First-principles data

Formula & Case & Theory & Remark & O 1s XPS binding energy shift (initial-state approximation) referenced to the mean of all O sites in the defect-free film [eV] & O 1s BE shift (initial state only, same atom, defective minus pristine) [eV] \\
\hline
melt-quenched amorphous InGaZnO$_4$ (quench rate 270 K/ps) & O atom (bonded to 2 In and 2 Zn; 3.71 Å from the defect) at interstitial H (charge -1; as a hydroxyl; nearest metals Ga at 2.4 Å, In at 2.5 Å, Zn at 2.6 Å, In at 2.7 Å and Zn at 2.7 Å) & r²SCAN & not checked against measurements; a learned potential made the glass; it may ionize in a larger cell; metals trap two of the electrons, and in HSE06 such forms are almost never as stable as charge +1; includes a lasting rearrangement of the glass; without the cell's charged background, about 0.2 eV higher per unit of positive charge; with the core hole its sign may differ & -0.13 & 0.06 \\